Simulation summary

With DFT-r2SCAN, we obtain for Mg2ZrZn3 [P4/mmm] a zirconium 4d occupation number per atom of 3.7, an occupied Zr 4d band center relative to the Fermi level of -1.66 eV, a zinc 3d occupation number per atom of 10 and an occupied Zn 3d band center relative to the Fermi level of -7.55 eV. With DFT-r2SCAN, we obtain for Zr4Nb2In3C3 [C2/c] an indium 5p occupation number per atom of 2.2, an occupied In 5p band center relative to the Fermi level of -2.64 eV, a carbon 2p occupation number per atom of 3.2 and an occupied C 2p band center relative to the Fermi level of -3.82 eV. Calculations on YIn2Bi [P4/mmm] with r2SCAN+rVV10 yield an yttrium 4d occupation number per atom of 2.2, an occupied Y 4d band center relative to the Fermi level of -2.54 eV, an indium 5s occupation number per atom of 1.3, an occupied In 5s band center relative to the Fermi level of -5.23 eV, an indium 5p occupation number per atom of 1.9 and an occupied In 5p band center relative to the Fermi level of -3.24 eV. With DFT-r2SCAN, we obtain for RhPtZn2 [Fm-3m] a rhodium 4d occupation number per atom of 8.8, an occupied Rh 4d band center relative to the Fermi level of -2.04 eV, a platinum 5d occupation number per atom of 9.3, an occupied Pt 5d band center relative to the Fermi level of -3.31 eV, a zinc 3d occupation number per atom of 10 and an occupied Zn 3d band center relative to the Fermi level of -7.05 eV. Calculations on Ce2SnBr8 [C2/m] with r2SCAN+rVV10 yield a cerium 5d occupation number per atom of 1.6, a cerium 4f occupation number per atom of 1.2, a cerium 4f band centre (filled states only, valence band top at zero) of -0.24 eV, a tin 5s occupation number per atom of 2.0, a tin 5s band centre (filled states only, valence band top at zero) of -5.41 eV and a tin 5p occupation number per atom of 1.4. Calculations on CaSnSeS [Pmm2] with r2SCAN+rVV10 yield a tin 5s occupation number per atom of 1.9, a tin 5s band centre (filled states only, valence band top at zero) of -6.45 eV, a tin 5p occupation number per atom of 1.8, a selenium 4p occupation number per atom of 5.1, a selenium 4p band centre (filled states only, valence band top at zero) of -3.77 eV and a sulfur 3p occupation number per atom of 4.9. Calculations on Fe2Pd8Au [C2/m] with DFT-r2SCAN yield an iron 3d occupation number per atom of 6.3, an occupied Fe 3d band center relative to the Fermi level of -4.03 eV, a palladium 4d occupation number per atom of 9.3, an occupied Pd 4d band center relative to the Fermi level of -2.76 eV, a gold 5d occupation number per atom of 9.7 and an occupied Au 5d band center relative to the Fermi level of -4.21 eV. Calculations on Ba2ZnP2 [Cmc21] with r2SCAN+rVV10 yield a barium 5p occupation number per atom of 6.0, a barium 5p band centre (filled states only, valence band top at zero) of -13.29 eV, a zinc 3d occupation number per atom of 10, a zinc 3d band centre (filled states only, valence band top at zero) of -7.25 eV, a phosphorus 3p occupation number per atom of 4.9 and a phosphorus 3p band centre (filled states only, valence band top at zero) of -1.76 eV. With DFT-r2SCAN, we obtain for ScPd12In3 [P4/mmm] an indium 5p occupation number per atom of 1.9 and an occupied In 5p band center relative to the Fermi level of -3.62 eV. With r2SCAN+U, we obtain for CaFe2O4 [I41/amd] an iron 3d occupation number per atom of 5.6, an iron 3d band centre (filled states only, valence band top at zero) of -5.73 eV, an oxygen 2p occupation number per atom of 5.2 and an oxygen 2p band centre (filled states only, valence band top at zero) of -2.45 eV. Calculations on SrPbGeS4 [P21/m] with r2SCAN+rVV10 yield a sulfur 3p occupation number per atom of 4.8 and a sulfur 3p band centre (filled states only, valence band top at zero) of -1.92 eV. Calculations on Gd2Te4SO14 [P-1] with DFT-r2SCAN yield a gadolinium 5d occupation number per atom of 1.1, a gadolinium 5d band centre (filled states only, valence band top at zero) of -3.14 eV, a gadolinium 4f occupation number per atom of 7.1, a gadolinium 4f band centre (filled states only, valence band top at zero) of -2.51 eV, a tellurium 5s occupation number per atom of 1.4 and a tellurium 5s band centre (filled states only, valence band top at zero) of -7.88 eV. With r2SCAN+rVV10, we obtain for La2SnBr8 [C2/m] a lanthanum 5d occupation number per atom of 1.6, a lanthanum 4f occupation number per atom of 0.2, a lanthanum 4f band centre (filled states only, valence band top at zero) of -1.92 eV, a tin 5s occupation number per atom of 2.0, a tin 5s band centre (filled states only, valence band top at zero) of -4.81 eV and a tin 5p occupation number per atom of 1.4. Calculations on Mg2RuIr5B2 [P4/mbm] with DFT-r2SCAN yield a ruthenium 4d occupation number per atom of 7.0, an occupied Ru 4d band center relative to the Fermi level of -3.67 eV, an iridium 5d occupation number per atom of 8.0, an occupied Ir 5d band center relative to the Fermi level of -3.62 eV, a boron 2p occupation number per atom of 2.7 and an occupied B 2p band center relative to the Fermi level of -5.65 eV. With r2SCAN+rVV10, we obtain for Mn2CrVTe6 [R3] a tellurium 5s occupation number per atom of 1.8, an occupied Te 5s band center relative to the Fermi level of -11.40 eV, a tellurium 5p occupation number per atom of 4.5 and an occupied Te 5p band center relative to the Fermi level of -3.01 eV. With DFT-r2SCAN, we obtain for HfNi2Pt [P4/mmm] a hafnium 5d occupation number per atom of 3.1, an occupied Hf 5d band center relative to the Fermi level of -4.15 eV, a nickel 3d occupation number per atom of 8.9, an occupied Ni 3d band center relative to the Fermi level of -2.50 eV, a platinum 5d occupation number per atom of 8.9 and an occupied Pt 5d band center relative to the Fermi level of -4.80 eV. With r2SCAN+rVV10, we obtain for Tl5PSe4Cl2 [Amm2] a chlorine 3p occupation number per atom of 5.4 and a chlorine 3p band centre (filled states only, valence band top at zero) of -2.67 eV. Calculations on Y3Al3Cr2O12 [Ia-3d] with r2SCAN+U yield an oxygen 2p occupation number per atom of 5.1 and an oxygen 2p band centre (filled states only, valence band top at zero) of -3.26 eV. With DFT-r2SCAN, we obtain for Sc3Au2In [P4/mmm] a scandium 3d occupation number per atom of 1.9, an occupied Sc 3d band center relative to the Fermi level of -2.24 eV, a gold 5d occupation number per atom of 9.6, an occupied Au 5d band center relative to the Fermi level of -5.25 eV, an indium 5s occupation number per atom of 1.2 and an occupied In 5s band center relative to the Fermi level of -6.05 eV. With DFT-r2SCAN, we obtain for Sc6Pt5Ga [P2/m] a gallium 4p occupation number per atom of 2.7 and an occupied Ga 4p band center relative to the Fermi level of -2.76 eV. With DFT-r2SCAN, we obtain for Na2Al(OH)4Cl [P4/nmm] a chlorine 3p occupation number per atom of 5.7 and a chlorine 3p band centre (filled states only, valence band top at zero) of -0.76 eV. Calculations on CaCu2BS4 [I-42m] with DFT-r2SCAN yield a copper 3d occupation number per atom of 9.6, an occupied Cu 3d band center relative to the Fermi level of -2.44 eV, a boron 2p occupation number per atom of 2.3, a sulfur 3p occupation number per atom of 4.8 and an occupied S 3p band center relative to the Fermi level of -3.74 eV. With DFT-r2SCAN, we obtain for Mg2Rh5Ge [Pbam] a rhodium 4d occupation number per atom of 8.5, an occupied Rh 4d band center relative to the Fermi level of -2.35 eV, a germanium 4s occupation number per atom of 1.4, an occupied Ge 4s band center relative to the Fermi level of -9.54 eV, a germanium 4p occupation number per atom of 2.8 and an occupied Ge 4p band center relative to the Fermi level of -4.20 eV. With DFT-r2SCAN, we obtain for Cs2GeO3 [P21/c] a cesium 5p occupation number per atom of 5.9, a cesium 5p band centre (filled states only, valence band top at zero) of -7.00 eV, a germanium 4s occupation number per atom of 0.6, a germanium 4s band centre (filled states only, valence band top at zero) of -7.20 eV, a germanium 4p occupation number per atom of 1.0 and a germanium 4p band centre (filled states only, valence band top at zero) of -3.35 eV. Calculations on NaNd(SO4)2 [P-1] with DFT-r2SCAN yield a neodymium 5d occupation number per atom of 1.1, a neodymium 5d band centre (filled states only, valence band top at zero) of -4.02 eV, a sulfur 3p occupation number per atom of 1.2, a sulfur 3p band centre (filled states only, valence band top at zero) of -6.20 eV, an oxygen 2p occupation number per atom of 4.9 and an oxygen 2p band centre (filled states only, valence band top at zero) of -2.88 eV. With r2SCAN+rVV10, we obtain for C6H7BrN2O3Pb [P21/c] an oxygen 2p occupation number per atom of 4.8, an oxygen 2p band centre (filled states only, valence band top at zero) of -3.86 eV, a nitrogen 2p occupation number per atom of 3.3, a nitrogen 2p band centre (filled states only, valence band top at zero) of -4.64 eV, a hydrogen 1s occupation number per atom of 0.6 and a hydrogen 1s band centre (filled states only, valence band top at zero) of -5.99 eV. With r2SCAN+rVV10, we obtain for C11H8IN3O [P-1] a nitrogen 2p occupation number per atom of 3.4, a nitrogen 2p band centre (filled states only, valence band top at zero) of -4.89 eV, an iodine 5p occupation number per atom of 4.9 and an iodine 5p band centre (filled states only, valence band top at zero) of -1.82 eV. Calculations on Ti5MoIr4 [P4/mmm] with DFT-r2SCAN yield a titanium 3d occupation number per atom of 2.8, an occupied Ti 3d band center relative to the Fermi level of -2.84 eV, a molybdenum 4d occupation number per atom of 5.5, an occupied Mo 4d band center relative to the Fermi level of -1.92 eV, an iridium 5d occupation number per atom of 8.0 and an occupied Ir 5d band center relative to the Fermi level of -3.89 eV. With DFT-r2SCAN, we obtain for Ca6PN2Br3 [C2/m] a phosphorus 3p occupation number per atom of 5.0, a phosphorus 3p band centre (filled states only, valence band top at zero) of -0.55 eV, a nitrogen 2p occupation number per atom of 4.9, a nitrogen 2p band centre (filled states only, valence band top at zero) of -0.67 eV, a bromine 4p occupation number per atom of 5.7 and a bromine 4p band centre (filled states only, valence band top at zero) of -4.12 eV. With DFT-r2SCAN, we obtain for ScNbSi [I4/mmm] a scandium 3d occupation number per atom of 1.8, an occupied Sc 3d band center relative to the Fermi level of -1.58 eV, a niobium 4d occupation number per atom of 4.3, an occupied Nb 4d band center relative to the Fermi level of -2.12 eV, a silicon 3p occupation number per atom of 3.2 and an occupied Si 3p band center relative to the Fermi level of -2.65 eV. With DFT-r2SCAN, we obtain for HfRuPtGa [I-4m2] a gallium 4s occupation number per atom of 1.1, an occupied Ga 4s band center relative to the Fermi level of -7.46 eV, a gallium 4p occupation number per atom of 2.3 and an occupied Ga 4p band center relative to the Fermi level of -3.95 eV. Calculations on Cu2Fe3P6TeO24 [P1] with r2SCAN+U yield a copper 3d occupation number per atom of 9.5, a copper 3d band centre (filled states only, valence band top at zero) of -2.73 eV, an iron 3d occupation number per atom of 5.6, an iron 3d band centre (filled states only, valence band top at zero) of -7.33 eV, a phosphorus 3p occupation number per atom of 1.0 and a phosphorus 3p band centre (filled states only, valence band top at zero) of -6.83 eV.